Calculated properties

Calculations on Si at the Σ19 (116)[1-10] symmetric tilt grain boundary in bcc W (most stable site, solute coverage of 1 atom per 0.62 nm²) with DFT (r2SCAN) yield a nearest W neighbour distance from the Si solute of 2.54 Å, a Bader charge of the Si solute of -0.61 e and a V_Vor(Si solute) of 14.2 Å3.